With ωB97M-V//ωB97X-D3(BJ), we obtain for e + SiH(OH)₃ → H + Si(OH)₃+ + 2e (dissociative ionization, gas phase) (remark: not checked against measurements) a thermochemical onset at 0 K of 10.75 eV.

With B2GP-PLYP-D3(BJ)//ωB97X-D3(BJ), we obtain for the gas-phase dissociative electron attachment e⁻ + PCl2(OSiMe3) → PCl(OSiMe3) + Cl⁻ (remark: not checked against measurements) a thermochemical onset at 0 K of -0.07 eV.

With CCSD(T)//ωB97X-D3(BJ), we obtain for the gas-phase dissociative ionization e⁻ + Me2S2 → CH3SSCH2⁺ (rearranged) + H + 2 e⁻ (parent molecule: dimethyl disulfide) (remark: not checked against measurements) a thermochemical onset at 0 K of 10.85 eV.

Calculations on the gas-phase ion-pair formation e⁻ + CoCp(CO)(PH3) → Co(CO)(PH3)⁺ + Cp⁻ + e⁻ with ωB97M-V//ωB97X-D3(BJ) (remark: not checked against measurements) yield a thermochemical onset at 0 K of 7.33 eV.

Calculations on the gas-phase dissociative ionization e⁻ + AlMe2(PH3) → AlMe2⁺ + PH3 + 2 e⁻ with B2GP-PLYP-D3(BJ)//ωB97X-D3(BJ) (remark: not checked against measurements) yield a thermochemical onset at 0 K of 6.51 eV.

With r2SCAN-D4//ωB97X-D3(BJ), we obtain for the gas-phase ion-pair formation e⁻ + GeHMe2 → GeHMe⁺ + CH3⁻ + e⁻ (remark: not checked against measurements) a thermochemical onset at 0 K of 10.53 eV.

With B2GP-PLYP-D3(BJ)//ωB97X-D3(BJ), we obtain for dissociative ionization of gaseous MnOBr₂ into MnBr₂ + O⁺ + 2 e⁻ by electron impact (remark: not checked against measurements; the double hybrid and the other functionals disagree; spin-contaminated) a thermochemical onset at 0 K of 15.27 eV.

Calculations on the gas-phase dissociative ionization e⁻ + NiOF → NiF + O⁺ + 2 e⁻ with CCSD(T)//ωB97X-D3(BJ) (remark: not checked against measurements; some of this molecule's thresholds have a large triples correction) yield a thermochemical onset at 0 K of 17.67 eV.

With ωB97M-V//ωB97X-D3(BJ), we obtain for the gas-phase dissociative electron attachment e⁻ + MoCp(NH2) → Mo(NH2)⁻ + Cp (remark: not checked against measurements) a thermochemical onset at 0 K of 3.25 eV.

Calculations on the dissociative attachment of a free electron to FeCl(CO)₂ (gas phase, products Fe(CO)₂⁻ and Cl) with r2SCAN-D4//ωB97X-D3(BJ) (remark: not checked against measurements; a ground state's spin is unsure) yield a thermochemical onset at 0 K of 3.15 eV.

With B2GP-PLYP-D3(BJ)//ωB97X-D3(BJ), we obtain for electron-impact cracking of Rh(PF₃)₄ gas to Rh(PF₃)₃⁺ + PF₃ + 2e⁻ (remark: not checked against measurements) a thermochemical onset at 0 K of 8.90 eV.

Calculations on the gas-phase ion-pair formation e⁻ + Ni(CO)2(CNMe) → Ni(CO)2⁺ + CNMe⁻ (as loosely held pieces) + e⁻ (CNMe: methyl isocyanide) with r2SCAN-D4//ωB97X-D3(BJ) (remark: not checked against measurements; the double hybrid and the other functionals disagree) yield a thermochemical onset at 0 K of 10.25 eV.

Calculations on the gas-phase dissociative ionization e⁻ + SiF3(NMe2) → SiF3⁺ + NMe2 + 2 e⁻ with ωB97M-V//ωB97X-D3(BJ) (remark: not checked against measurements) yield a thermochemical onset at 0 K of 13.58 eV.

Calculations on the gas-phase ion-pair formation e⁻ + GaMe(tBu) → Ga(tBu)⁺ + CH3⁻ + e⁻ with B2GP-PLYP-D3(BJ)//ωB97X-D3(BJ) (remark: not checked against measurements) yield a thermochemical onset at 0 K of 8.25 eV.

Calculations on the gas-phase dissociative electron attachment e⁻ + AsH2Et → AsHEt⁻ + H with PBE0-D3(BJ)//ωB97X-D3(BJ) (remark: not checked against measurements) yield a thermochemical onset at 0 K of 2.08 eV.

With CCSD(T)//ωB97X-D3(BJ), we obtain for the gas-phase dissociative electron attachment e⁻ + PCl2(OiPr) → PCl2⁻ + OiPr (remark: not checked against measurements) a thermochemical onset at 0 K of 2.28 eV.

With PBE0-D3(BJ)//ωB97X-D3(BJ), we obtain for the gas-phase ion-pair formation e⁻ + C4F10 → n-C4F9⁺ + F⁻ + e⁻ (parent molecule: decafluorobutane) (remark: not checked against measurements) a thermochemical onset at 0 K of 10.88 eV.

With ωB97M-V//ωB97X-D3(BJ), we obtain for the gas-phase dissociative ionization e⁻ + MoO2Cl(OEt) → MoOCl(OEt) + O⁺ + 2 e⁻ (remark: not checked against measurements) a thermochemical onset at 0 K of 19.82 eV.

Calculations on the gas-phase ion-pair formation e⁻ + SOBr2 → SOBr⁺ + Br⁻ + e⁻ with r2SCAN-D4//ωB97X-D3(BJ) (remark: not checked against measurements) yield a thermochemical onset at 0 K of 7.83 eV.

With B2GP-PLYP-D3(BJ)//ωB97X-D3(BJ), we obtain for the reaction Zr(SH)₃(g) + e⁻ → Zr(SH)₂⁺(g) + SH⁻(g) + e⁻ (remark: not checked against measurements) a thermochemical onset at 0 K of 8.62 eV.

With PBE0-D3(BJ)//ωB97X-D3(BJ), we obtain for e + HCOOH → O + HOCH+ + 2e (dissociative ionization, gas phase) (parent molecule: formic acid) a thermochemical onset at 0 K of 16.31 eV.

Calculations on the gas-phase ion-pair formation e⁻ + SiMe2(NHSiMe3) → SiMe2⁻ + NHSiMe3⁺ (rearranged) + e⁻ with B2GP-PLYP-D3(BJ)//ωB97X-D3(BJ) (remark: not checked against measurements) yield a thermochemical onset at 0 K of 8.98 eV.

With B2GP-PLYP-D3(BJ)//ωB97X-D3(BJ), we obtain for the dissociative attachment process e + AsOCl → Cl⁻ + AsO in the gas phase (remark: not checked against measurements) a thermochemical onset at 0 K of -0.15 eV.

Calculations on the dissociative attachment of a free electron to SnF₂Br₂ (gas phase, products SnF₂Br⁻ and Br) with CCSD(T)//ωB97X-D3(BJ) (remark: not checked against measurements) yield a thermochemical onset at 0 K of -1.07 eV.

With r2SCAN-D4//ωB97X-D3(BJ), we obtain for dissociative ionization of gaseous NCl₂ into NCl + Cl⁺ + 2 e⁻ by electron impact (remark: not checked against measurements) a thermochemical onset at 0 K of 15.01 eV.

With CCSD(T)//ωB97X-D3(BJ), we obtain for the reaction TeO(g) + e⁻ → Te⁺(g) + O⁻(g) + e⁻ (remark: not checked against measurements) a thermochemical onset at 0 K of 11.14 eV.

With ωB97M-V//ωB97X-D3(BJ), we obtain for the gas-phase dissociative electron attachment e⁻ + PhCOOH → C7H5O (SMILES O=[C]c1ccccc1) + OH⁻ (parent molecule: benzoic acid) (remark: not checked against measurements) a thermochemical onset at 0 K of 2.98 eV.

Calculations on electron-impact cracking of InCl₃(NH₃) gas to InCl₃⁺ + NH₃ + 2e⁻ with PBE0-D3(BJ)//ωB97X-D3(BJ) (remark: not checked against measurements) yield a thermochemical onset at 0 K of 12.05 eV.

With PBE0-D3(BJ)//ωB97X-D3(BJ), we obtain for the gas-phase dissociative electron attachment e⁻ + Rh(C5Me5)(CO)2 → Rh(CO)2 + C5Me5⁻ (remark: not checked against measurements) a thermochemical onset at 0 K of 2.40 eV.

With r2SCAN-D4//ωB97X-D3(BJ), we obtain for e + SnBrI₂ → I + SnBrI+ + 2e (dissociative ionization, gas phase) (remark: not checked against measurements) a thermochemical onset at 0 K of 10.07 eV.

With r2SCAN-D4//ωB97X-D3(BJ), we obtain for the gas-phase ion-pair dissociation e⁻ + ZrCl₃I → ZrCl₃⁺ + I⁻ + e⁻ (remark: not checked against measurements) a thermochemical onset at 0 K of 8.21 eV.

With ωB97M-V//ωB97X-D3(BJ), we obtain for the gas-phase dissociative ionization e⁻ + ZnEt2 → ZnEt⁺ + C2H5 + 2 e⁻ (remark: not checked against measurements) a thermochemical onset at 0 K of 9.78 eV.